Computed values

FeCo2Ga (space group Fm-3m), at 3 GPa | PBEsol+SOC | density of states within about 0.2 eV of the Fermi level: 0.318 states/eV per atom | largest spin moment on one atom: 2.718 μB | largest orbital moment on one atom, in size: 0.051 μB
half-Heusler TiNiPb | HSE | formation energy: -0.3 eV per atom
VW₂Se₄Te₂ (space group #156) | HSE | largest spin moment on one atom: 1.309 μB
Sc6Cu4AlIn (space group Fmmm) | HSE | computed band gap: 0.0 eV
YSc₂AlN₄ (yttrium scandium aluminum nitride) (space group #47) | HSE | computed smallest direct gap: 1.359 eV
intermetallic NbRh₅ (space group #65), -0.8% biaxial strain in the (010) plane | r²SCAN | longest distance from Nb to its first shell of neighbours: 2.738 Å | strain normal to the (010) plane: 0.767 %
CuIn4AlTe8 (space group P-42m) | B3LYP | computed band gap: 1.4 eV
MgVO₃ (magnesium vanadium oxide) (space group #63), +1.6% biaxial strain in the (100) plane | HSE | lattice constant a: 5.221 Å | lattice constant b: 10.25 Å | lattice constant c: 5.304 Å | density: 2.885 g/cm³ | mean distance to the nearest neighbour: 1.834 Å | shortest distance from O to its first shell of neighbours: 1.645 Å